Computed values

Crystal, Space group, Case, Functional, Mean-field Curie temperature from the magnetic force theorem [K]
ScFe2, Fd-3m, transition: Curie, "PBE force theorem, mean field", 1078
FeB-type MnB, Pnma, transition: Curie, "PBE force theorem, mean field", 1265
MnCuGe, F-43m, transition: Curie, "PBE force theorem, mean field", 931
TiFe3Co4, P4/mmm, transition: Curie, "PBE force theorem, mean field", 1727
cubic Co4Mn3Ti, #229, transition: Curie, "PBE force theorem, mean field", 1333
cubic Ni3Zn, #221, transition: Curie, "PBE force theorem, mean field", 221
low-temperature phase manganese bismuthide, #194, transition: Curie, "PBE force theorem, mean field", 684
orthorhombic LaMnNi4, #65, transition: Curie, "PBE force theorem, mean field", 441
orthorhombic FeTi, #65, transition: Curie, "PBE force theorem, mean field", 706
tetragonal Fe6NiRh, #139, transition: Curie, "PBE force theorem, mean field", 1829
Mn3Fe3Si2P, P-62m, transition: Curie, "PBE force theorem, mean field", 1361
cubic Co2FeTi, #225, transition: Curie, "PBE force theorem, mean field", 1418
hexagonal Bi6LiMn6, #189, transition: Curie, "PBE force theorem, mean field", 600